rhombohedral PbCdSnTe₄ [R3m]
functional: rev-vdW-DF2
E_f: -0.22 eV atom⁻¹

Al2NAs [Pmn21]
functional: LDA
density: 3.962 g/cm³
average nearest-neighbor distance: 2.022 angstrom
lattice constant a: 3.435 angstrom
b lattice parameter: 7.379 angstrom
lattice parameter c: 4.725 angstrom
average N-site bond length (4 nearest neighbors): 1.935 angstrom

orthorhombic TaWC₂ [Pmm2]
functional: rSCAN
D(E) averaged from about 0.2 eV below to about 0.2 eV above EF: 0.598 states/eV per atom
Fermi-surface average of vF: 3.749 10⁵ m/s

tetragonal Cs₂Mg₅Sn₃ [I4/mmm]
functional: PBEsol
density: 4.016 g/cm³
average nearest-neighbor distance: 3.129 angstrom
lattice constant a: 5.035 angstrom
lattice parameter c: 24.25 angstrom
average Cs-site bond length (9 nearest neighbors): 3.933 angstrom

tetragonal PbZrS₂F₂ [P4mm]
functional: PBEsol
density: 6.612 g/cm³
average nearest-neighbor distance: 2.455 angstrom
lattice constant a: 3.677 angstrom
lattice parameter c: 7.441 angstrom
average Pb-site bond length (9 nearest neighbors): 2.936 angstrom

CaH₄HgO₄, ultrathin sheet
functional: HSE03
conduction band minimum below the vacuum level: 2.26 eV

orthorhombic Hf₂TiRuN₄ [Pmmm]
functional: PBE
D(E) averaged from about 0.2 eV below to about 0.2 eV above EF: 0.484 states/eV per atom

tetragonal CaIn₂Si₂ [P4mm]
functional: PW91
remark: doubtful
D(E) averaged from about 0.2 eV below to about 0.2 eV above EF: 0.169 states/eV per atom

hexagonal CuIn₂GeO₆ [P6̄m2]
functional: r2SCAN
average volume per atom: 11.7 Å³ per atom

tetragonal Cu₄GaNbO₈ [I4̄m2]
functional: r2SCAN
total magnetic moment per atom: 0.29 μB per atom

orthorhombic B₂Al₃AsSb₄ [Imm2]
functional: PBE
remark: doubtful
D(E) averaged from about 0.2 eV below to about 0.2 eV above EF: 0.057 states/eV per atom

cubic ordered Hf₀.₇₅Zr₀.₂₅O₂ [Pm3̄m]
functional: GW (G0W0 from PBE)
calculated minimum vertical band gap: 4.832 eV